Computed values

With LDA, we obtain for Co3Ni5 (P4/mmm) a magnetic moment of 0.99 μB per atom.

Calculations on Co8Ag (I4/mmm) with mBEEF yield a magnetic moment of 1.57 μB per atom.

Calculations on CoPd3 (Pmmn) (spins up-up-down-down) with PBEsol yield a magnetic moment of 0.00 μB per atom. Experiment gives CoPd3 (phase not stated) a saturation moment per atom of 0.85 μB (extrapolated to 0 K and infinite field, magnetic induction).

Calculations on TaCrNi6 (Pmm2) with PBEsol yield a magnetic moment of 0.00 μB per atom.

Calculations on Na3Mn2BiO6 (C2) (+2.25% biaxial strain in the (001) plane, other dimensions held) with PBEsol yield a magnetic moment of 0.00 μB per atom.

With HSEsol, we obtain for Ba4TiSn2RuO12 (R-3m) a magnetic moment of 0.10 μB per atom.

Calculations on TaCrIr6 (P4/mmm) with LDA yield a magnetic moment of 0.13 μB per atom.

With HSE06, we obtain for Mn3Al2Si (Cmmm) a magnetic moment of 1.51 μB per atom.

Calculations on SrCrO2 (P4/mmm) (+2% biaxial strain in the (100) plane, other dimensions held) with vdW-DF2 yield a magnetic moment of 0.00 μB per atom.

Calculations on WCo4Rh4 (Cm) with r2SCAN yield a magnetic moment of 0.91 μB per atom.

With PBEsol, we obtain for Pt7Ni4 (P-1) (under biaxial strain of +1% in the (010) plane) a magnetic moment of 0.44 μB per atom.

Calculations on Ba2VO3 (C2/m) with rMS-RPBEl yield a magnetic moment of 0.00 μB per atom.

Calculations on Fe2P2O7 (ferrous pyrophosphate) (C2/m) with LDA yield a magnetic moment of 0.73 μB per atom.

Calculations on AlB2-type chromium diboride with WC yield a magnetic moment of 0.28 μB per atom.

With LDA, we obtain for FePd4 (I4/m) (120° spiral magnetic order) a magnetic moment of 0.00 μB per atom.

With OFR2, we obtain for NpSn3 (Pm-3m) a magnetic moment of 0.00 μB per atom.

Calculations on Mn2Fe3Al4 (P-3m1) (under 4 GPa pressure) with r2SCAN yield a magnetic moment of 1.38 μB per atom.

With HSE06, we obtain for LaCoGe (P4/nmm) (under biaxial strain of -0.75% in the (001) plane) a magnetic moment of 0.17 μB per atom.

With HSE06, we obtain for Rb3CrO4 (I-42m) a magnetic moment of 0.12 μB per atom.

With PBEsol, we obtain for CsUF6 (cesium hexafluorouranate(V)) (R-3) a magnetic moment of 0.12 μB per atom.

With LDA, we obtain for NbV2S2Se4 (P3m1) (spins ferromagnetic) (remark: doubtful) a magnetic moment of 0.18 μB per atom.

With LDA (VWN), we obtain for FeRhPdMn (I-4m2) a magnetic moment of 0.02 μB per atom.

With r2SCAN, we obtain for rhombohedral BiFeO3 (R3c) (+1.8% shear strain between [0001] and [11-20]) a magnetic moment of 0.00 μB per atom. Measurements on BiFeO3 (perovskite) find a saturation moment per atom of 0.01 μB (in a saturating field, 5 K, weak ferromagnetism of canted antiferromagnet, epitaxial film, SQUID magnetometry).

With HSE06, we obtain for SrFeCr2O8 (P-3m1) (-2% uniaxial strain along [11-20]) a magnetic moment of 0.33 μB per atom.